Task: estimate the r²SCAN result for Ta<sub>3</sub>Mn<sub>3</sub>N [I4<sub>1</sub>md].
Answer: net spin moment (with spin-orbit coupling) 2.67 μB per formula unit